DFT results

## Mn4Al (No. 87)
AM05 results
density of states within about 0.2 eV of the Fermi level: 1.320 states/eV per atom